* Ag2CdSiO4 (No. 82): DFT-r2SCAN formation energy -1.46 eV atom⁻¹
* Y2SiP (No. 63): r²SCAN+rVV10 formation energy -1.39 eV atom⁻¹
* MgTiN2 (No. 166): HSEsol formation energy -1.57 eV atom⁻¹
* ScTcSn4 (No. 140): DFT-r2SCAN formation energy -0.30 eV atom⁻¹
* In3WO7 (No. 63): DFT-HSE06 formation energy -1.66 eV atom⁻¹
* Sc2OsSn (P4/mmm): DFT-r2SCAN formation energy -0.59 eV atom⁻¹
* TiTa4W3 (No. 47): DFT-r2SCAN formation energy -0.06 eV atom⁻¹
* Mn3Si (trimanganese silicide) (No. 139): DFT-r2SCAN formation energy -0.28 eV atom⁻¹; vs experiment: Mn3Si (Fm-3m): formation enthalpy = -25.6 kcal/mol (298 K)
* TiGe2O6 (No. 15): r²SCAN+U formation energy -2.33 eV atom⁻¹
* Cs2HgAsBr6 (No. 225): r²SCAN+rVV10 formation energy -1.12 eV atom⁻¹
* Nb4BeC2 (Cmcm): DFT-r2SCAN formation energy -0.55 eV atom⁻¹
* ordered AgIn0.5Ga0.5S2 (No. 82): HSE06+D3 formation energy -0.58 eV atom⁻¹
* Sr3Al2O6 (tristrontium aluminate) (No. 167): DFT-r2SCAN formation energy -3.19 eV atom⁻¹; vs experiment: Sr3Al2O6 (Pa-3): formation enthalpy = -844.79 kcal/mol (298 K)
* Nb5Ge (Cmmm): DFT-r2SCAN formation energy -0.19 eV atom⁻¹
* Na4Sn5O12 (No. 2): DFT-HSE06 formation energy -1.65 eV atom⁻¹
* InGa3Te4 (P63mc): r²SCAN+rVV10 formation energy -0.41 eV atom⁻¹
* Sc3Sb2Te (No. 71): r²SCAN+rVV10 formation energy -1.23 eV atom⁻¹
* MgInON (No. 29): DFT-HSE06 formation energy -1.22 eV atom⁻¹
* Co3(C2O4)(SeO3)2 (No. 12): r²SCAN+rVV10 formation energy -1.11 eV atom⁻¹
* PbSiTe2 (No. 6): r²SCAN+rVV10 formation energy -0.06 eV atom⁻¹
* CdAlSbTe (No. 31): DFT-HSE06 formation energy -0.43 eV atom⁻¹
* YIn(BO3)2 (No. 148): DFT-HSE06 formation energy -2.69 eV atom⁻¹
* beta-ditantalum hydride: DFT-r2SCAN formation energy -0.19 eV atom⁻¹; vs experiment: Ta2H (phase not stated): formation enthalpy = -32.6 kJ/mol (single crystal, 298 K)
* ordered Hg0.2Cd0.8Se (No. 160): HSE06+D3 formation energy -0.61 eV atom⁻¹